Relaxed structures from a DFT study of the ligand transfer F* + Al(C2H5)3 → C2H5* + AlF(C2H5)2, which hands C2H5 to a top Al atom (originally bonded to 5 F) on α-AlF3(01-12) at its fivefold site

They can include metastable forms and reference structures, such as a clean host or a free molecule. Learned potentials proposed many of the starting structures, and made any amorphous part.

A slab (Al49C6F144H15), relaxed in r2SCAN+rVV10 with the first 56 atoms held:
214
Lattice="13.872 0 0 0.5614 13.8607 0 0 0 27.5" pbc="T T F"
F 6.68 0.451 6
F 13.616 0.451 6.001
F 3.353 3.916 6
F 10.285 3.914 6.001
F 6.958 7.379 6.001
F 13.898 7.383 6
F 3.633 10.847 6
F 10.57 10.849 6
F 1.965 0.369 7.363
F 8.901 0.369 7.363
F 3.991 1.794 7.396
F 10.927 1.794 7.397
F 5.574 3.834 7.363
F 12.509 3.834 7.362
F 0.663 5.26 7.395
F 7.6 5.259 7.396
F 2.246 7.3 7.363
F 9.181 7.299 7.362
F 4.272 8.725 7.396
F 11.207 8.725 7.395
F 5.854 10.765 7.363
F 12.791 10.765 7.363
F 0.944 12.19 7.396
F 7.88 12.19 7.396
Al 0.153 0.141 7.579
Al 7.089 0.141 7.579
Al 3.762 3.606 7.579
Al 10.697 3.606 7.58
Al 0.434 7.072 7.579
Al 7.37 7.071 7.579
Al 4.042 10.536 7.579
Al 10.978 10.537 7.579
Al 3.605 0.18 7.966
Al 10.541 0.18 7.967
Al 0.277 3.646 7.966
Al 7.214 3.645 7.967
Al 3.886 7.111 7.966
Al 10.822 7.111 7.965
Al 0.559 10.576 7.966
Al 7.494 10.576 7.966
F 6.93 1.913 8.076
F 13.866 1.913 8.076
F 2.002 3.298 8.083
F 8.938 3.297 8.086
F 3.603 5.378 8.076
F 10.539 5.378 8.075
F 5.611 6.763 8.085
F 12.546 6.763 8.082
F 7.211 8.843 8.075
F 14.147 8.843 8.077
F 2.283 10.227 8.084
F 9.219 10.228 8.083
F 3.883 12.308 8.076
F 10.819 12.308 8.077
F 5.891 13.693 8.084
F 12.827 13.693 8.084
F 4.15 3.335 9.413
F 0.815 6.804 9.422
F 7.746 6.809 9.425
F 4.418 10.27 9.425
F 11.356 10.265 9.417
F 1.089 13.732 9.429
F 8.024 13.734 9.42
F 11.054 3.369 9.478
F 3.294 0.605 9.615
F 10.232 0.603 9.613
F 6.925 4.075 9.619
F 13.829 4.081 9.604
F 3.567 7.539 9.614
F 10.51 7.512 9.619
F 7.175 11 9.614
F 14.119 10.994 9.618
F 2.138 4.066 10.835
F 5.455 0.603 10.879
F 12.399 0.587 10.901
F 0.687 2.008 10.871
F 7.602 2.018 10.88
F 4.276 5.485 10.875
F 5.731 7.535 10.873
F 12.676 7.525 10.872
F 0.947 8.941 10.896
F 7.877 8.951 10.882
F 2.407 10.988 10.882
F 9.339 10.998 10.876
F 4.559 12.411 10.886
F 11.49 12.403 10.861
F 9.078 4.073 10.971
F 11.217 5.476 10.965
Al 7.208 0.28 11.136
Al 3.885 3.743 11.122
Al 0.55 7.201 11.136
Al 7.485 7.21 11.141
Al 4.159 10.673 11.14
Al 11.093 10.671 11.131
Al 0.278 0.271 11.154
Al 3.745 0.281 11.349
Al 10.674 0.271 11.343
Al 0.424 3.741 11.308
Al 10.83 3.734 11.264
Al 4.022 7.213 11.346
Al 7.627 10.68 11.349
Al 7.357 3.75 11.359
Al 10.957 7.209 11.357
Al 0.693 10.672 11.355
F 3.49 2.047 11.611
F 10.428 2.015 11.628
F 5.593 3.424 11.596
F 12.576 3.39 11.617
F 7.087 5.517 11.615
F 14.052 5.5 11.612
F 2.27 6.885 11.611
F 9.198 6.899 11.621
F 3.771 8.974 11.618
F 10.702 8.979 11.591
F 12.812 10.349 11.612
F 5.873 10.352 11.615
F 7.371 12.441 11.611
F 14.323 12.43 11.624
F 2.561 13.804 11.607
F 9.477 13.804 11.598
F 6.901 0.743 12.876
F 13.889 0.724 12.896
F 3.567 4.21 12.86
F 14.116 7.643 12.885
F 7.157 7.685 12.875
F 3.844 11.136 12.881
F 10.787 11.124 12.871
F 0.897 3.493 13.016
F 10.622 4.112 13.014
F 11.586 13.796 13.049
F 4.13 0.014 13.074
F 7.692 3.471 13.073
F 4.405 6.941 13.07
F 11.366 7.017 13.067
F 1.082 10.395 13.08
F 8.008 10.406 13.071
F 11.221 2.068 14.333
F 2.129 0.669 14.43
F 4.286 2.149 14.416
F 5.725 4.132 14.404
F 12.77 4.17 14.389
F 7.867 5.636 14.427
F 2.388 7.581 14.406
F 9.311 7.64 14.405
F 4.537 9.077 14.432
F 5.991 11.041 14.422
F 12.943 11.047 14.42
F 1.266 12.526 14.427
F 8.144 12.544 14.398
Al 7.297 0.422 14.526
F 9.038 0.636 14.475
Al 4.003 3.884 14.498
F 0.978 5.616 14.545
Al 0.646 7.366 14.536
Al 7.579 7.365 14.521
F 11.495 9.09 14.455
Al 4.252 10.817 14.528
Al 11.192 10.818 14.522
Al 0.39 0.396 14.575
Al 0.594 3.847 14.775
Al 10.985 3.814 14.836
Al 3.886 0.401 14.911
Al 10.821 0.392 14.864
Al 7.493 3.87 14.905
Al 4.153 7.329 14.907
Al 11.071 7.335 14.894
Al 0.831 10.803 14.916
Al 7.761 10.804 14.909
F 12.61 0.035 15.002
F 0.206 2.1 15.048
F 9.222 3.514 15.049
F 10.719 5.601 15.019
F 5.672 0.072 15.101
F 7.13 2.06 15.134
F 2.366 3.536 15.07
F 3.833 5.521 15.118
F 5.947 7.032 15.1
F 12.9 7.019 15.112
F 0.519 9.002 15.148
F 7.428 9.009 15.142
F 2.632 10.48 15.116
F 9.558 10.487 15.09
F 4.116 12.465 15.136
F 11.051 12.45 15.129
F 10.637 0.745 16.491
F 3.6 0.828 16.499
F 0.44 4.111 16.525
F 7.164 4.284 16.489
F 3.834 7.709 16.496
F 10.806 7.726 16.497
F 0.538 11.216 16.503
F 7.472 11.241 16.489
H 1.029 0.592 16.719
H 12.079 2.654 16.723
C 11.498 3.595 16.795
H 12.079 4.525 16.877
H 13.211 0.143 17.208
C 0.325 0.436 17.563
H 9.757 2.651 17.657
H 9.733 4.41 17.738
C 10.373 3.531 17.83
H 14.036 6.518 17.893
Al 13.424 3.457 17.988
H 12.291 6.422 18.127
H 1.304 13.434 18.084
C 0.268 1.688 18.444
C 13.254 6.313 18.633
H 1.282 1.913 18.806
H 10.718 3.493 18.869
C 13.433 4.925 19.266
H 13.592 1.412 19.357
H 13.309 7.115 19.373
H 0.515 4.887 19.807
H 12.67 4.772 20.038

A slab (Al49C6F144H15), relaxed in r2SCAN+rVV10 with the first 56 atoms held:
214
Lattice="13.872 0 0 0.5614 13.8607 0 0 0 27.5" pbc="T T F"
F 6.68 0.451 6
F 13.616 0.451 6.001
F 3.353 3.916 6
F 10.285 3.914 6.001
F 6.958 7.379 6.001
F 13.898 7.383 6
F 3.633 10.847 6
F 10.57 10.849 6
F 1.965 0.369 7.363
F 8.901 0.369 7.363
F 3.991 1.794 7.396
F 10.927 1.794 7.397
F 5.574 3.834 7.363
F 12.509 3.834 7.362
F 0.663 5.26 7.395
F 7.6 5.259 7.396
F 2.246 7.3 7.363
F 9.181 7.299 7.362
F 4.272 8.725 7.396
F 11.207 8.725 7.395
F 5.854 10.765 7.363
F 12.791 10.765 7.363
F 0.944 12.19 7.396
F 7.88 12.19 7.396
Al 0.153 0.141 7.579
Al 7.089 0.141 7.579
Al 3.762 3.606 7.579
Al 10.697 3.606 7.58
Al 0.434 7.072 7.579
Al 7.37 7.071 7.579
Al 4.042 10.536 7.579
Al 10.978 10.537 7.579
Al 3.605 0.18 7.966
Al 10.541 0.18 7.967
Al 0.277 3.646 7.966
Al 7.214 3.645 7.967
Al 3.886 7.111 7.966
Al 10.822 7.111 7.965
Al 0.559 10.576 7.966
Al 7.494 10.576 7.966
F 6.93 1.913 8.076
F 13.866 1.913 8.076
F 2.002 3.298 8.083
F 8.938 3.297 8.086
F 3.603 5.378 8.076
F 10.539 5.378 8.075
F 5.611 6.763 8.085
F 12.546 6.763 8.082
F 7.211 8.843 8.075
F 14.147 8.843 8.077
F 2.283 10.227 8.084
F 9.219 10.228 8.083
F 3.883 12.308 8.076
F 10.819 12.308 8.077
F 5.891 13.693 8.084
F 12.827 13.693 8.084
F 4.147 3.336 9.414
F 0.815 6.801 9.423
F 7.746 6.81 9.423
F 4.418 10.27 9.425
F 11.356 10.268 9.417
F 1.097 13.726 9.419
F 8.026 13.735 9.423
F 11.055 3.368 9.477
F 3.291 0.605 9.615
F 10.228 0.597 9.616
F 6.925 4.074 9.619
F 13.834 4.081 9.606
F 3.567 7.539 9.613
F 10.509 7.515 9.617
F 7.175 11.002 9.613
F 14.118 10.996 9.617
F 2.138 4.065 10.845
F 5.455 0.601 10.881
F 12.398 0.585 10.875
F 0.688 2.008 10.859
F 7.604 2.018 10.883
F 4.276 5.485 10.876
F 5.73 7.535 10.87
F 12.677 7.524 10.87
F 0.945 8.94 10.892
F 7.877 8.953 10.88
F 2.406 10.989 10.88
F 9.339 11.002 10.874
F 4.552 12.413 10.884
F 11.493 12.404 10.869
F 9.079 4.071 10.971
F 11.216 5.476 10.964
Al 0.274 0.273 11.13
Al 7.212 0.281 11.14
Al 3.885 3.743 11.125
Al 0.55 7.199 11.139
Al 7.484 7.212 11.14
Al 4.158 10.673 11.14
Al 11.092 10.674 11.132
Al 3.744 0.282 11.349
Al 0.426 3.739 11.317
Al 10.831 3.733 11.262
Al 4.022 7.214 11.346
Al 7.627 10.681 11.349
Al 10.68 0.27 11.351
Al 7.358 3.751 11.359
Al 10.956 7.212 11.351
Al 0.692 10.671 11.351
F 3.491 2.046 11.612
F 10.434 2.012 11.63
F 5.593 3.424 11.596
F 12.577 3.387 11.615
F 7.088 5.518 11.613
F 14.053 5.497 11.62
F 2.271 6.884 11.61
F 9.197 6.901 11.618
F 3.77 8.975 11.617
F 10.699 8.983 11.586
F 5.872 10.355 11.614
F 12.811 10.35 11.611
F 7.374 12.442 11.612
F 14.324 12.435 11.619
F 2.552 13.815 11.613
F 9.484 13.804 11.611
F 6.903 0.743 12.879
F 13.843 0.752 12.866
F 3.565 4.211 12.864
F 14.123 7.64 12.888
F 7.153 7.687 12.871
F 3.845 11.138 12.88
F 10.783 11.13 12.871
F 0.888 3.472 13.032
F 10.626 4.102 13.01
F 4.13 0.008 13.072
F 7.688 3.474 13.073
F 4.403 6.944 13.071
F 11.368 7.031 13.056
F 1.083 10.385 13.07
F 8.009 10.408 13.071
F 11.626 13.809 13.064
F 2.118 0.64 14.416
F 4.275 2.146 14.4
F 11.235 2.072 14.361
F 5.721 4.124 14.407
F 12.772 4.141 14.403
F 7.866 5.64 14.424
F 2.386 7.575 14.415
F 9.307 7.656 14.389
F 4.533 9.078 14.433
F 5.992 11.041 14.422
F 12.944 11.045 14.4
F 1.244 12.527 14.374
F 8.142 12.545 14.404
Al 0.381 0.394 14.503
Al 7.305 0.424 14.53
F 9.049 0.63 14.465
Al 3.999 3.883 14.502
Al 0.643 7.358 14.545
Al 7.577 7.369 14.517
F 11.492 9.098 14.457
Al 4.253 10.817 14.528
Al 11.195 10.827 14.522
F 0.969 5.606 14.552
Al 0.594 3.831 14.804
Al 10.974 3.827 14.838
Al 3.885 0.399 14.909
Al 10.835 0.401 14.894
Al 7.489 3.873 14.906
Al 4.152 7.328 14.909
Al 11.063 7.344 14.879
Al 0.828 10.8 14.901
Al 7.762 10.804 14.91
F 9.216 3.513 15.043
F 10.699 5.614 14.973
F 5.673 0.081 15.102
F 12.649 0.061 15.099
F 0.255 2.061 15.105
F 7.137 2.06 15.138
F 2.367 3.538 15.086
F 3.834 5.521 15.119
F 5.946 7.034 15.097
F 12.888 7.018 15.092
F 0.515 9.001 15.148
F 7.427 9.011 15.139
F 2.627 10.487 15.104
F 9.561 10.5 15.091
F 4.121 12.464 15.138
F 11.076 12.458 15.138
F 3.577 0.842 16.485
F 10.6 0.764 16.508
F 0.424 4.118 16.542
F 7.161 4.293 16.488
F 3.844 7.711 16.5
F 10.801 7.711 16.488
F 0.538 11.244 16.478
F 7.476 11.231 16.493
H 12.094 2.776 16.747
C 11.47 3.684 16.797
H 12.016 4.641 16.849
H 9.776 2.687 17.685
H 0.656 6.542 17.702
H 12.774 6.809 17.721
C 10.364 3.587 17.849
H 9.696 4.446 17.776
H 0.809 1.553 17.92
Al 13.342 3.678 18.057
H 13.011 1.156 18.249
C 13.642 6.592 18.347
C 13.816 1.844 18.535
H 10.726 3.551 18.884
H 13.783 7.457 18.998
C 13.46 5.291 19.146
H 0.432 5.161 19.836
H 12.582 5.384 19.794
C 0.296 1.638 20.017
H 0.584 0.606 20.229
H 1.126 2.276 20.326
H 13.322 1.877 20.666

A slab (Al49C6F144H15), relaxed in r2SCAN+rVV10 with the first 56 atoms held:
214
Lattice="13.872 0 0 0.5614 13.8607 0 0 0 27.5" pbc="T T F"
F 6.68 0.451 6
F 13.616 0.451 6.001
F 3.353 3.916 6
F 10.285 3.914 6.001
F 6.958 7.379 6.001
F 13.898 7.383 6
F 3.633 10.847 6
F 10.57 10.849 6
F 1.965 0.369 7.363
F 8.901 0.369 7.363
F 3.991 1.794 7.396
F 10.927 1.794 7.397
F 5.574 3.834 7.363
F 12.509 3.834 7.362
F 0.663 5.26 7.395
F 7.6 5.259 7.396
F 2.246 7.3 7.363
F 9.181 7.299 7.362
F 4.272 8.725 7.396
F 11.207 8.725 7.395
F 5.854 10.765 7.363
F 12.791 10.765 7.363
F 0.944 12.19 7.396
F 7.88 12.19 7.396
Al 0.153 0.141 7.579
Al 7.089 0.141 7.579
Al 3.762 3.606 7.579
Al 10.697 3.606 7.58
Al 0.434 7.072 7.579
Al 7.37 7.071 7.579
Al 4.042 10.536 7.579
Al 10.978 10.537 7.579
Al 3.605 0.18 7.966
Al 10.541 0.18 7.967
Al 0.277 3.646 7.966
Al 7.214 3.645 7.967
Al 3.886 7.111 7.966
Al 10.822 7.111 7.965
Al 0.559 10.576 7.966
Al 7.494 10.576 7.966
F 6.93 1.913 8.076
F 13.866 1.913 8.076
F 2.002 3.298 8.083
F 8.938 3.297 8.086
F 3.603 5.378 8.076
F 10.539 5.378 8.075
F 5.611 6.763 8.085
F 12.546 6.763 8.082
F 7.211 8.843 8.075
F 14.147 8.843 8.077
F 2.283 10.227 8.084
F 9.219 10.228 8.083
F 3.883 12.308 8.076
F 10.819 12.308 8.077
F 5.891 13.693 8.084
F 12.827 13.693 8.084
F 4.147 3.336 9.415
F 0.814 6.801 9.423
F 7.745 6.81 9.424
F 4.418 10.27 9.424
F 11.356 10.27 9.417
F 1.097 13.725 9.419
F 8.026 13.735 9.423
F 11.055 3.368 9.476
F 3.291 0.605 9.615
F 10.229 0.596 9.616
F 6.925 4.074 9.619
F 13.835 4.08 9.607
F 3.568 7.538 9.614
F 10.507 7.516 9.615
F 7.175 11.002 9.613
F 14.117 10.996 9.617
F 2.138 4.065 10.848
F 5.456 0.601 10.88
F 12.399 0.585 10.877
F 0.689 2.008 10.86
F 7.605 2.018 10.881
F 4.277 5.485 10.878
F 5.73 7.535 10.871
F 12.677 7.524 10.87
F 0.944 8.94 10.893
F 7.876 8.953 10.881
F 2.406 10.988 10.88
F 9.339 11.004 10.875
F 4.552 12.412 10.883
F 11.494 12.405 10.872
F 9.079 4.071 10.97
F 11.215 5.477 10.962
Al 0.275 0.272 11.13
Al 7.212 0.281 11.139
Al 3.886 3.743 11.127
Al 0.55 7.199 11.14
Al 7.483 7.212 11.14
Al 4.158 10.673 11.14
Al 11.092 10.675 11.132
Al 3.744 0.282 11.348
Al 0.426 3.738 11.318
Al 10.831 3.733 11.26
Al 4.022 7.213 11.347
Al 10.954 7.213 11.347
Al 7.627 10.681 11.349
Al 10.681 0.271 11.353
Al 7.358 3.751 11.358
Al 0.691 10.67 11.351
F 3.491 2.046 11.613
F 10.433 2.013 11.629
F 5.594 3.423 11.597
F 12.578 3.387 11.615
F 7.087 5.517 11.613
F 14.053 5.496 11.62
F 2.271 6.883 11.609
F 9.196 6.901 11.617
F 3.77 8.975 11.618
F 10.698 8.984 11.584
F 5.872 10.356 11.614
F 12.811 10.351 11.612
F 7.373 12.443 11.613
F 14.325 12.435 11.619
F 2.553 13.814 11.612
F 9.485 13.804 11.611
F 6.905 0.744 12.877
F 13.845 0.751 12.867
F 3.567 4.21 12.866
F 14.127 7.637 12.889
F 7.15 7.685 12.872
F 3.844 11.139 12.878
F 10.784 11.132 12.873
F 0.887 3.468 13.035
F 10.628 4.1 13.009
F 4.13 0.008 13.07
F 7.688 3.474 13.072
F 4.402 6.942 13.073
F 11.362 7.037 13.051
F 1.08 10.384 13.071
F 8.011 10.406 13.071
F 11.627 13.815 13.067
F 2.121 0.636 14.42
F 4.277 2.146 14.402
F 11.242 2.077 14.37
F 5.723 4.127 14.411
F 12.774 4.139 14.408
F 7.863 5.64 14.429
F 2.384 7.571 14.413
F 9.301 7.66 14.392
F 4.535 9.078 14.431
F 5.993 11.041 14.417
F 12.943 11.046 14.408
F 1.243 12.525 14.378
F 8.147 12.544 14.401
Al 0.382 0.392 14.504
Al 7.308 0.423 14.527
F 9.051 0.633 14.464
Al 4.001 3.883 14.505
Al 0.641 7.352 14.549
Al 7.572 7.369 14.519
F 11.487 9.101 14.459
Al 4.254 10.816 14.526
Al 11.193 10.83 14.524
F 0.969 5.6 14.554
Al 0.595 3.825 14.808
Al 10.974 3.832 14.838
Al 3.89 0.397 14.906
Al 10.836 0.407 14.9
Al 7.491 3.87 14.905
Al 4.149 7.329 14.911
Al 11.058 7.346 14.872
Al 0.828 10.794 14.904
Al 7.761 10.805 14.909
F 9.218 3.507 15.038
F 10.687 5.617 14.958
F 5.677 0.075 15.096
F 12.65 0.061 15.104
F 0.261 2.055 15.113
F 7.134 2.058 15.135
F 2.37 3.536 15.089
F 3.836 5.521 15.124
F 5.943 7.034 15.103
F 12.878 7.011 15.071
F 0.511 8.997 15.148
F 7.422 9.012 15.14
F 2.628 10.484 15.101
F 9.56 10.502 15.095
F 4.123 12.462 15.137
F 11.075 12.462 15.141
F 3.593 0.837 16.485
F 10.594 0.779 16.51
F 0.428 4.109 16.547
F 7.172 4.282 16.49
F 3.83 7.721 16.497
F 10.806 7.701 16.486
F 0.55 11.235 16.484
F 7.472 11.234 16.491
H 12.089 2.828 16.795
C 11.459 3.732 16.804
H 11.999 4.695 16.823
H 0.779 6.587 17.5
H 12.925 7.019 17.575
H 9.782 2.743 17.726
H 9.651 4.501 17.718
C 10.342 3.668 17.847
H 13.422 1.273 18.003
H 1.992 2.026 18.08
Al 13.315 3.824 18.075
C 13.797 6.751 18.174
C 13.759 2.038 18.715
H 14.05 7.626 18.777
H 10.691 3.7 18.887
C 1.395 1.883 18.984
C 13.52 5.509 19.038
H 1.643 0.889 19.364
H 13.197 1.822 19.631
H 1.749 2.606 19.723
H 0.477 5.362 19.743
H 12.647 5.702 19.672

A slab (Al48C2F143H5), relaxed in r2SCAN+rVV10 with the first 56 atoms held:
198
Lattice="13.872 0 0 0.5614 13.8607 0 0 0 27.5" pbc="T T F"
F 6.68 0.451 6
F 13.616 0.451 6.001
F 3.353 3.916 6
F 10.285 3.914 6.001
F 6.958 7.379 6.001
F 13.898 7.383 6
F 3.633 10.847 6
F 10.57 10.849 6
F 1.965 0.369 7.363
F 8.901 0.369 7.363
F 3.991 1.794 7.396
F 10.927 1.794 7.397
F 5.574 3.834 7.363
F 12.509 3.834 7.362
F 0.663 5.26 7.395
F 7.6 5.259 7.396
F 2.246 7.3 7.363
F 9.181 7.299 7.362
F 4.272 8.725 7.396
F 11.207 8.725 7.395
F 5.854 10.765 7.363
F 12.791 10.765 7.363
F 0.944 12.19 7.396
F 7.88 12.19 7.396
Al 0.153 0.141 7.579
Al 7.089 0.141 7.579
Al 3.762 3.606 7.579
Al 10.697 3.606 7.58
Al 0.434 7.072 7.579
Al 7.37 7.071 7.579
Al 4.042 10.536 7.579
Al 10.978 10.537 7.579
Al 3.605 0.18 7.966
Al 10.541 0.18 7.967
Al 0.277 3.646 7.966
Al 7.214 3.645 7.967
Al 3.886 7.111 7.966
Al 10.822 7.111 7.965
Al 0.559 10.576 7.966
Al 7.494 10.576 7.966
F 6.93 1.913 8.076
F 13.866 1.913 8.076
F 2.002 3.298 8.083
F 8.938 3.297 8.086
F 3.603 5.378 8.076
F 10.539 5.378 8.075
F 5.611 6.763 8.085
F 12.546 6.763 8.082
F 7.211 8.843 8.075
F 14.147 8.843 8.077
F 2.283 10.227 8.084
F 9.219 10.228 8.083
F 3.883 12.308 8.076
F 10.819 12.308 8.077
F 5.891 13.693 8.084
F 12.827 13.693 8.084
F 4.14 3.339 9.416
F 0.813 6.808 9.424
F 7.745 6.812 9.425
F 4.422 10.273 9.424
F 11.354 10.256 9.418
F 1.101 13.726 9.419
F 8.028 13.73 9.423
F 11.046 3.363 9.482
F 3.297 0.603 9.617
F 10.202 0.619 9.596
F 6.929 4.077 9.617
F 13.849 4.067 9.615
F 3.572 7.541 9.614
F 10.514 7.514 9.622
F 7.181 11.004 9.615
F 14.115 11.001 9.615
F 11.485 12.396 10.82
F 5.465 0.602 10.898
F 12.396 0.578 10.852
F 0.69 2.002 10.874
F 7.608 2.012 10.875
F 2.138 4.067 10.866
F 4.276 5.489 10.878
F 5.734 7.54 10.879
F 12.673 7.528 10.877
F 0.945 8.95 10.885
F 7.879 8.954 10.881
F 2.408 10.998 10.878
F 9.344 10.997 10.886
F 4.557 12.415 10.882
F 9.076 4.057 10.985
F 11.213 5.472 10.96
Al 0.279 0.276 11.131
Al 7.216 0.28 11.137
Al 3.881 3.746 11.132
Al 0.548 7.202 11.142
Al 7.486 7.211 11.144
Al 4.16 10.676 11.139
Al 11.095 10.664 11.132
Al 10.678 0.263 11.281
Al 10.833 3.732 11.276
Al 0.696 10.676 11.348
Al 7.629 10.678 11.35
Al 3.745 0.284 11.351
Al 0.427 3.739 11.353
Al 7.351 3.75 11.354
Al 4.022 7.215 11.35
Al 10.959 7.201 11.367
F 3.491 2.044 11.614
F 10.44 1.989 11.632
F 5.59 3.417 11.578
F 12.573 3.375 11.606
F 7.087 5.518 11.612
F 14.046 5.504 11.617
F 2.27 6.893 11.612
F 9.199 6.901 11.62
F 3.771 8.982 11.614
F 10.707 8.979 11.61
F 5.877 10.36 11.617
F 12.812 10.361 11.616
F 7.382 12.443 11.618
F 14.319 12.441 11.613
F 2.553 13.812 11.622
F 9.495 13.795 11.601
F 6.969 0.745 12.891
F 13.808 0.735 12.876
F 3.595 4.211 12.871
F 7.171 7.693 12.879
F 14.118 7.684 12.875
F 3.851 11.145 12.877
F 10.796 11.158 12.882
F 10.63 4.103 13.015
F 11.623 13.703 12.99
F 4.151 0.005 13.066
F 0.87 3.447 13.054
F 7.638 3.459 13.067
F 4.408 6.954 13.072
F 11.36 6.989 13.079
F 1.086 10.424 13.074
F 8.022 10.407 13.074
F 11.195 1.981 14.227
F 2.132 0.648 14.373
F 4.284 2.142 14.399
F 12.742 4.087 14.359
F 0.973 5.624 14.375
F 7.844 5.628 14.413
F 2.396 7.599 14.428
F 9.324 7.598 14.422
F 4.541 9.09 14.421
F 11.496 9.09 14.423
F 6.005 11.043 14.431
F 12.942 11.071 14.409
F 8.168 12.547 14.373
F 1.218 12.561 14.43
Al 0.399 0.437 14.513
Al 7.298 0.409 14.547
Al 3.98 3.886 14.525
F 5.714 4.11 14.479
Al 0.654 7.349 14.522
Al 7.589 7.361 14.526
Al 4.259 10.822 14.525
Al 11.211 10.806 14.525
Al 10.879 0.347 14.688
F 9.094 0.585 14.657
Al 3.884 0.408 14.896
F 9.212 3.501 14.948
Al 11.011 3.778 14.876
Al 0.561 3.883 14.891
Al 7.493 3.872 14.903
Al 4.155 7.337 14.916
Al 11.094 7.305 14.919
Al 0.836 10.798 14.912
Al 7.771 10.802 14.904
F 5.677 0.063 15.102
F 12.612 0.088 15.113
F 2.367 3.539 15.085
F 3.837 5.541 15.118
F 10.775 5.566 15.098
F 12.913 7.026 15.112
F 5.957 7.052 15.102
F 0.517 9.01 15.12
F 7.465 9.016 15.145
F 2.63 10.506 15.107
F 9.587 10.537 15.105
F 4.126 12.469 15.123
F 7.16 2.036 15.152
F 0.264 2.051 15.155
F 11.116 12.499 15.197
F 3.573 0.823 16.476
H 10.992 0.913 16.548
F 7.249 4.248 16.508
F 0.372 4.325 16.484
F 3.869 7.757 16.499
F 10.814 7.794 16.487
F 0.519 11.233 16.488
F 7.516 11.277 16.479
C 11.266 3.126 16.734
H 9.487 1.839 16.874
H 12.312 3.066 17.042
C 10.559 1.817 17.076
H 10.825 3.878 17.4
H 10.693 1.484 18.11
